Computed values

1. GdP<sub>5</sub> in P2<sub>1</sub>/m: r2SCAN ΔE<sub>f</sub> -0.64 eV atom⁻¹
2. BaAl<sub>2</sub>Se<sub>4</sub> in Cccm: r2SCAN+rVV10 ΔE<sub>f</sub> -1.52 eV atom⁻¹